First-principles data

Q: What does r2SCAN+rVV10 give for NaS2 [P-3m1, no. 164] (remark: doubtful: it includes the strain energy of another functional's geometry)?
A: The energy difference ΔE with respect to the I-42d phase is 948.7 meV atom⁻¹.